Simulation summary

[WC] Ir2ZnSi2 (space group P-3m1), (0001) surface, 11.0 Å film: near-Fermi-level density of states (DOS, window half-width ≈ 0.2 eV) = 0.303 states/eV per atom
[PBEsol] orthorhombic Nb₃Zr (010) (space group Cmmm), d_slab = 12.0 Å (remark: doubtful): near-Fermi-level density of states (DOS, window half-width ≈ 0.2 eV) = 1.531 states/eV per atom
[revPBE+D3(BJ)] vulcanite (copper monotelluride), nanosheet, 1-layer slab: near-Fermi-level density of states (DOS, window half-width ≈ 0.2 eV) = 0.327 states/eV per atom
[PBEsol+SOC] tetragonal MoGeSi (space group I4mm): near-Fermi-level density of states (DOS, window half-width ≈ 0.2 eV) = 0.141 states/eV per atom
[LDA] Nb2Cr2CN (space group P4mm), (110) surface, 8.6 Å film (remark: doubtful): near-Fermi-level density of states (DOS, window half-width ≈ 0.2 eV) = 0.624 states/eV per atom
[PBE] orthorhombic NiCo₂Si₆ (100) (space group Immm), d_slab = 3.8 Å: near-Fermi-level density of states (DOS, window half-width ≈ 0.2 eV) = 0.529 states/eV per atom
[RPBE] orthorhombic NiTiSi₂ (space group Pmmn): near-Fermi-level density of states (DOS, window half-width ≈ 0.2 eV) = 0.373 states/eV per atom
[r2SCAN] NiSi, (001) film, about 9 Å thick: near-Fermi-level density of states (DOS, window half-width ≈ 0.2 eV) = 0.282 states/eV per atom
[PBE] tetragonal WGeSi (space group I4mm): near-Fermi-level density of states (DOS, window half-width ≈ 0.2 eV) = 0.179 states/eV per atom, average Fermi velocity = 4.714 10⁵ m/s
[revPBE] tetragonal Co₄Fe (110) (space group I4/mmm), d_slab = 5.2 Å: near-Fermi-level density of states (DOS, window half-width ≈ 0.2 eV) = 1.171 states/eV per atom, spin polarization ratio near the Fermi energy = -74.03 %, maximum site-projected spin moment = 2.942 μ_B
[PBEsol] orthorhombic TiZr₃N₂ (space group Amm2): near-Fermi-level density of states (DOS, window half-width ≈ 0.2 eV) = 0.521 states/eV per atom
[PBE] Sn₂CuAu, (101̄0)-oriented film, ~8 Å thick, outermost Sn replaced by Sb: near-Fermi-level density of states (DOS, window half-width ≈ 0.2 eV) = 0.395 states/eV per atom
[PBE] Sc3Cd (space group P63/mmc), (0001) surface, 10.4 Å film: near-Fermi-level density of states (DOS, window half-width ≈ 0.2 eV) = 1.855 states/eV per atom
[PBEsol] orthorhombic NiCoFe₂ (001) (space group Cmcm), d_slab = 6.2 Å: near-Fermi-level density of states (DOS, window half-width ≈ 0.2 eV) = 0.928 states/eV per atom, spin polarization ratio near the Fermi energy = -62.01 %, maximum site-projected spin moment = 2.924 μ_B
[LDA] cubic yttrium phosphide (space group Fm3̄m): near-Fermi-level density of states (DOS, window half-width ≈ 0.2 eV) = 0.118 states/eV per atom
[PBE] tetragonal Cu₂Rh (001) (space group I4/mmm), d_slab = 21.8 Å: near-Fermi-level density of states (DOS, window half-width ≈ 0.2 eV) = 1.124 states/eV per atom